An O atom (neighbours Zn at 1.85 Å (which has 4 O), Zn at 1.92 Å (4 O), In at 2.08 Å (6 O)) in amorphous InGaZnO₄ generated with a cooling rate of 270 K/ps (undefected host, quenched structure no. 2, broadening width 1 eV, energies corrected to reproduce the experimental peak in ZnO) was studied in r²SCAN with half a core hole (remark: such values missed their lab check; a learned potential made the glass), where its oxygen K-edge XAS onset (0.25 Mb cross-section threshold) equals 531.42 eV, its centroid energy of the O K-edge absorption spectrum between 528 and 548 eV equals 538.91 eV, its E_peak (O K-edge XAS, peak 1 of 5) equals 533.9 eV, its photon energy of O K-edge absorption peak 2 of 5 equals 535.2 eV, its E_peak (O K-edge absorption, peak 3 of 5) equals 537.7 eV and its position of the 4th of 5 absorption peaks at the O K edge equals 541.8 eV.